Computed values

EAM (force field) run on Ti2AlCu [P4/mmm] finished: compression modulus = 87 GPa
PET-OMAD-S (machine-learned potential) run on monoclinic Ga7P4As3 [Cm] finished: compression modulus = 72 GPa
PET-OMAD-S (machine-learned potential) run on monoclinic InSc3YN5 [Cm] finished: compression modulus = 184 GPa
MACE-MPA-0 (machine-learned potential) run on rhombohedral Cu5S3Se2 [R3m] finished: compression modulus = 70 GPa
PET-OMat-S (machine-learned potential) run on tetragonal Pt2CoFe2 [I4mm] finished: compression modulus = 191 GPa
PET-OMat-S (machine-learned potential) run on monoclinic Nb5Hf [P2/m] finished: compression modulus = 149 GPa
SevenNet-0 (machine-learned potential) run on trigonal PbSi3Ge4 [P3m1] (remark: doubtful: it relaxed to a cell whose proportions differ from the given one's by over 8%) finished: compression modulus = 54 GPa
PET-OMat-S (machine-learned potential) run on orthorhombic FeTeSe [Pmn2_1] finished: compression modulus = 115 GPa
PBEsol run on NbO2 [Pa-3] finished: compression modulus = 271 GPa [measured: NbO2 (tetragonal, I41/a): bulk modulus 235.8 GPa (298 K, adiabatic, Hill average from single-crystal constants, ultrasonic pulse)]
LDA run on chalcopyrite SnZnAs2 finished: compression modulus = 64 GPa
PBEsol run on hexagonal Ga2Sr [P6/mmm] finished: compression modulus = 47 GPa
PET-MAD-S 1.6 (machine-learned potential) run on cubic LiF [Fm-3m] finished: compression modulus = 70 GPa [measured: bulk modulus 67.1 GPa (rocksalt, 293 K)]